Computed values

Q: What does r²SCAN give for the (001) surface plane of NaK2CsGe2Si2 (space group Pnma, no. 62)?
A: The surface formation energy is 0.23 J/m2.

Q: What does r²SCAN give for AlBeMn4B4 (space group I-4m2, no. 119)?
A: The heat of formation is -0.35 eV atom⁻¹.